Calculated properties

Formula  Case  Method  Remark  σ$_{ion}$ (total, electron impact, 50 eV) [Å²]  σ$_{ion}$ (total, electron impact, 70 eV) [Å²]  σ$_{ion}$ (total, electron impact, 100 eV) [Å²]  σ$_{ion}$ (total, electron impact, 200 eV) [Å²]  σ$_{ion}$ (total, electron impact, 500 eV) [Å²]  σ$_{ion}$ (total, electron impact, 1000 eV) [Å²]
gaseous Rh(allyl)(CO)3  name: (allyl)tricarbonylrhodium  binary-encounter-Bethe (BEB) theory on G0W0 levels//ωB97X-D3(BJ)  not checked against measurements  21.5  23.2  23.1  19.1  11.6  7.12
gaseous NbMe4  name: tetramethylniobium  binary-encounter-Bethe (BEB) theory on G0W0 levels//ωB97X-D3(BJ)  not checked against measurements  19.4  20.1  19.2  14.8  8.52  5.12